DFT results

the reaction Ir(CH2CHCH2)(CO)2* → Ir(CO)2* + CH2CHCH2* on Si-terminated IrSi(011) (axes b < a < c) by r²SCAN+rVV10//rev-vdW-DF2 (remark: the same calculation in rev-vdW-DF2 missed its lab check) => activation energy (Ea) relative to the adsorbed reactant state 0.13 eV
SiCl2F2* → SiClF2* + Cl* on the Si-terminated NiSi2(111) surface by optB88-vdW//rev-vdW-DF2 (remark: the same calculation in rev-vdW-DF2 missed its lab check) => activation energy (Ea) relative to the adsorbed reactant state 0.62 eV, ETS relative to the gas-phase reactant 0.20 eV
splitting of surface-bound AlCl into adsorbed aluminum and chlorine atoms on Mo(321) by rev-vdW-DF2 (remark: this method missed its lab check) => activation energy (Ea) relative to the adsorbed reactant state 0.07 eV, ETS relative to the gas-phase reactant -3.56 eV
splitting of Ti(C2H4)(CH3)Cl2* into Ti(CH3)Cl2* and C2H4* on Al-terminated γ-TiAl(110) by rev-vdW-DF2 (remark: this method missed its lab check) => activation energy (Ea) relative to the adsorbed reactant state 0.62 eV
dissociation of adsorbed Cp into cyclo[CCHCHCHCH]* and H* on the Al/Rh-terminated RhAl(110) surface by r²SCAN+rVV10//rev-vdW-DF2 (remark: the same calculation in rev-vdW-DF2 missed its lab check) => activation energy (Ea) relative to the adsorbed reactant state 0.98 eV
Cl transfer from adsorbed cyclo[CH(SiCl)CHCHCHCH] to the Si-terminated tetragonal MoSi2(112) surface to form adsorbed cyclo[CH(Si)CHCHCHCH] by RPBE//rev-vdW-DF2 (remark: the surface itself rearranges) => activation energy (Ea) relative to the adsorbed reactant state 0.48 eV
H2O* → OH* + H* on Ru(10-11) by rev-vdW-DF2 (remark: this method missed its lab check) => activation energy (Ea) relative to the adsorbed reactant state 0.63 eV, ETS relative to the gas-phase reactant -0.02 eV
SiCl2CH3* → SiClCH3* + Cl* on Co(0001) by r²SCAN+rVV10//rev-vdW-DF2 (remark: the same calculation in rev-vdW-DF2 missed its lab check) => activation energy (Ea) relative to the adsorbed reactant state 0.00 eV